* Cl-terminated Si(110), reaction SiH2(g) + Cl* → SiH2Cl* (insertion in a surface bond) at a surface Si atom, lateral cell area of 1.25 nm²: r2SCAN+rVV10 (remark: includes the strain of a crowded layer) difference in zero-point energy between the transition state and the adsorbed state 0.03 eV
* α-cristobalite SiO2(101) surface with a single-silanol density of 4.9 nm⁻², reaction O-H* + Si(OEt)4 → O-Si(OEt)3* + EtOH (first ligand exchange), lateral cell area of 1.63 nm²: r2SCAN+rVV10 difference in zero-point energy between the transition state and the adsorbed state -0.08 eV, ZPE correction to the transition state energy, referenced to the separated reactants -0.08 eV, ZPE shift of the initial-state adsorption energy (before reaction) 0.00 eV, change in zero-point energy from the separated reactants to the separated products 0.00 eV